Computed values

MACE-MPA-0 (machine-learned potential) predicts that Ta3Nb3C4 (P3m1) (remark: without LO-TO splitting) has a maximum zone-center phonon frequency (no LO-TO splitting) of 647 1/cm.
PBEsol predicts that BaCuGaP2 (I-4m2, No. 119) (-0.5% uniaxial strain along [100]) (remark: doubtful) has a density of states N(E) averaged over approximately E_F ± 0.2 eV of 0.111 states/eV per atom and a uniaxial tensile stress (negative in compression) of -0.755 GPa.